Compound, Case, Theory, μ [D], Lowest harmonic vibrational frequency [cm^-1]
"gaseous MoF5, the monomer of Mo4F20", "from the crystal with space group C2/m, 1 formula unit per primitive cell", rev-vdW-DF2, 0.63, 71